Calculated properties

crystal  symmetry  case  observed  theory  remark  result
SnSi5  P3m1  -  -  DFT-r2SCAN  -  Voigt–Reuss–Hill shear modulus 57.08 GPa; VRH-averaged elastic modulus E 139.2 GPa; elastic tensor component C11 163.9 GPa; elastic tensor component C12 44.19 GPa; elastic tensor component C13 36.97 GPa
NbRu2Mo  P4mm  -  -  PET-OMat-S (machine-learned potential)  -  ΔH_f 0.05 eV atom⁻¹
SnPtSe2S2  -  sheet, +4.5% biaxial strain in its plane  -  HSE06@PBE  doubtful: the step to a band edge, which was taken from another method's bands, may not hold here  conduction band minimum below the vacuum level 4.62 eV
BaSr2Zr3O9  P4/mmm  with the lattice vectors of BaSr2Ti3O9  -  DFT-r2SCAN  -  average nearest-neighbor distance ⟨d_NN⟩ 2.126 Å; mean Zr-site bond distance (CN = 6) 1.971 Å
WReS3Se  -  two-dimensional crystal, uniaxial strain of -1.5% in the sheet plane, transverse to the shortest primitive vector  -  DFT-PBE  -  lattice parameter along the a axis 3.198 Å; lattice constant b 5.474 Å; average nearest-neighbor distance ⟨d_NN⟩ 2.418 Å; geometric thickness (center to center of the outermost atoms) 3.445 Å; minimum first-shell distance around Se 2.513 Å; longest center-to-vertex distance in the Se coordination polyhedron 2.555 Å
NaLaZr2O6  Fm-3m  -  -  DFT-PBE  -  theoretical minimum direct band gap 2.726 eV
TiS2  P-3m1  uniaxial ε_[11-20] = +2.25%, ε_⊥ = 0  -  WC  -  Fermi-surface average of v_F 3.216 10⁵ m/s
SbB3N4  Pmm2  at 1.5 GPa  -  rev-vdW-DF2  -  lattice parameter along the a axis 2.621 Å; lattice constant b 5.539 Å; lattice constant c 10.99 Å; ρ_calc 4.374 g/cm³; average nearest-neighbor distance ⟨d_NN⟩ 1.528 Å; mean Sb-site bond distance (CN = 3) 2.327 Å
In8Se7S  Pm  -  -  r²SCAN+D3(BJ)  -  atomic volume 29.2 A^3/atom
BiSnSbS4  -  two-dimensional crystal  -  AM05  doubtful  ionization potential 5.82 eV
CsKTe  F-43m  -  -  DFT (LDA)  -  bulk modulus K 15 GPa
Ti4Co7Ge6  Im-3m  -  -  DFT-PBE  doubtful  near-Fermi-level density of states (DOS, window half-width ≈ 0.4 eV) 0.638 states/eV per atom
WNbCSi  R3m  +3.6% (0001) biaxial strain  -  DFT-PBE  -  atomic volume 14.1 A^3/atom
W3MoSe8  P-6m2  at 2 GPa  -  GFN1-xTB (tight binding)  -  hole effective mass m_h* harmonically averaged over directions 0.699 m_0
Nb2O5  Pmm2  -  Nb2O5 (α): electron mass = 4 m_e (oxygen-deficient, n-type, Seebeck effect)  DFT (LDA)  -  electron effective mass 0.54 m_0
Li4Mn2O5  Fddd  -  -  PBE+U  -  atomic volume 10.1 A^3/atom
Sb2Te3  R-3m  -  a = 4.252 Å (trigonal), density = 6.44 g/cm³ (298 K)  PBE+D3(BJ)  -  lattice parameter along the a axis 4.274 Å; lattice constant c 29.82 Å; ρ_calc 6.614 g/cm³; average nearest-neighbor distance ⟨d_NN⟩ 3.035 Å; minimum first-shell distance around Te 3.006 Å; longest center-to-vertex distance in the Te coordination polyhedron 3.150 Å
Ca2CdSnCl8  P4mm  -  -  DFT (LDA)  -  theoretical band gap 1.70 eV
LuGa2AlO6  Cm  -  -  LAK  -  electron effective mass 0.34 m_0
Ga4TeSe2S  -  sheet  -  WC  -  theoretical minimum direct band gap 1.442 eV
HfZrO4  Cmmm  -  -  DFT-r2SCAN  doubtful: it includes the strain energy of another functional's geometry  energy relative to the C2/m phase -17.97 meV/atom
SnSi3C4  R3m  -  -  DFT-PBEsol  -  ρ_calc 4.156 g/cm³; average nearest-neighbor distance ⟨d_NN⟩ 1.859 Å; lattice parameter along the a axis 2.982 Å; lattice constant c 39.07 Å; mean Sn-site bond distance (CN = 4) 2.119 Å
HfSnS2Se2  P2/m  +3% (100) biaxial strain  -  DFT (LDA)  -  lowest Γ-point phonon frequency excluding acoustic modes (imaginary reported as negative) 44.00 1/cm
RuGeS4  Cmmm  at 2.5 GPa  -  MACE-MPA-0 (machine-learned potential)  -  atomic volume 18.3 A^3/atom
Pd2Ir2GeSi3  Pm  -  -  DFT-PBE  -  ΔH_f -0.56 eV atom⁻¹
HfTi3Si3Ge  Pm  -0.8% biaxial strain in the (010) plane  -  PET-OMAD-S (machine-learned potential)  -  strain energy 1.630 meV/atom; average in-plane stress (tensile positive) -2.097 GPa
ZrVC2  R-3m  under uniaxial strain of -2.4% in the [11-20] direction  -  DFT-PBE  -  atomic volume 10.8 A^3/atom
Hf2SSe2Te  P3m1  +2.4% (0001) biaxial strain  -  DFT-PBEsol  -  near-Fermi-level density of states (DOS, window half-width ≈ 0.2 eV) 0.163 states/eV per atom
TaO2H  P4/mmm  with the lattice vectors of TaO2F  -  GW (G₀W₀@PBE)  -  theoretical band gap 2.67 eV
YZnIn  Imma  -  -  DFT-PBE  -  near-Fermi-level density of states (DOS, window half-width ≈ 0.2 eV) 0.829 states/eV per atom
HfSn3S7Se  P3m1  -  -  DFT (LDA)  -  hole effective mass m_h* harmonically averaged over directions 0.289 m_0
FeCu2PtNi4  P4mm  -  -  DFT-r2SCAN  -  magnetic moment 0.72 μ_B/atom